alpha-lanthanum dicarbide / PBE+D3(BJ) / DOS near E_F (about ±0.2 eV) 0.344 states/eV per atom / Fermi velocity averaged over the Fermi surface 7.133 10⁵ m/s
AlZr2N MAX phase(10-10) surface, d_slab = 5.6 Å / PBE / mean distance to the closest neighbouring atom 2.348 Å / film thickness t from the outermost nuclear positions 5.569 Å / separation of the closest pair of atoms 2.174 Å
Al2Se3 (R3), neutral Al interstitial, 40-atom cell / PBEsol / maximum atomic displacement in the host lattice 0.785 Å
SnCoAg2(100) surface (P4/nmm), d_slab = 8.2 Å / PBE (remark: doubtful: it includes the strain energy of another functional's geometry) / surface energy 0.9 J m⁻²